Calculated properties

* cubic yttrium sesquioxide (Ia-3), N_{O}-V_{O} associate, charge +2, spin 1/2, about C1 symmetry, nucleus: Y with 4 O at 2.16 to 2.24 Å and 1 N at 2.21 Å, 2.21 Å from the atom with the most spin: r2SCAN on HSE06 geometries (remark: the isotropic part lacks core polarization) isotropic ⁸⁹Y hyperfine coupling a -31.1 MHz, axial ⁸⁹Y hyperfine coupling b (A∥ = a + 2b) -8.62 MHz